With HSE06, we obtain for CaPb<sub>2</sub>F<sub>6</sub> [P-3m1] a magnetic moment of 0.00 μB/atom.
With r2SCAN+rVV10, we obtain for Tl<sub>2</sub>Zr(BO<sub>3</sub>)<sub>2</sub> [P-3] a magnetic moment of 0.00 μB/atom.